Li2MgGa (P4/nmm), (100) surface by r²SCAN → surface energy 0.82 J m-2
SiSF8 (R3m, No. 160) by rev-vdW-DF2 → E_form -2.39 eV atom⁻¹
CaMgPd2 (Fm-3m, No. 225) by r²SCAN → average volume per atom 18.6 Å³ per atom
GeSiS4 (I-4, No. 82) by Boltzmann equation in the hybrid HSE06 → wave-like tunneling fraction of κL at 300 K from the Boltzmann transport equation with HSE06 1.00 %, ratio of κL along the most conductive direction to that along the least conductive at 300 K (Boltzmann transport, HSE06) 1.26, lowest principal lattice thermal conductivity (LTC) at 300 K from an HSE06 phonon BTE calculation 9.14 W/(m·K), average phonon linewidth-to-frequency ratio at 300 K from the Boltzmann transport equation with HSE06 0.70 %, orientationally averaged κph at T = 300 K from the BTE with HSE06 force constants 9.94 W/(m·K), HSE06 mean lattice thermal conductivity κ_lat at 300 K including boundary scattering in 20 nm grains 3 W/(m·K)
β-NaFeO2-type cadmium germanium nitride by r2SCANh → magnetic moment per atom 0.00 μ_B/atom
LiZnGaGeP2S2 (P-421m), temperature: 300, mass of: Ga, mass: 115.0 by Boltzmann equation in r2SCAN, with Ga's mass set to 115 → relative coherence contribution to the lattice thermal conductivity at 300 K (BTE, r2SCAN, one element's mass changed) 1.02 %, Γ_4ph/Γ_total of heat-carrying phonons at 300 K (r2SCAN, BTE, mass of one element changed) 9.0 %, Λ50 at 300 K (phonon BTE, r2SCAN, mass of one element changed) 164.2 nm, κL along a at 300 K (BTE, r2SCAN, one element's mass modified) 19.70 W/(m·K), b-direction κph at 300 K from the Peierls–Boltzmann equation at the r²SCAN level, with one element assigned a different atomic mass 19.70 W/(m·K), κph ∥ c (300 K, phonon BTE, DFT-r2SCAN, modified mass for one element) 5.48 W/(m·K)
ErMn2H6 (F-43m) by r²SCAN → K0 101 GPa
La3ScAlS7 (P63) by r²SCAN → shear modulus μ 27 GPa, Young's modulus E 69 GPa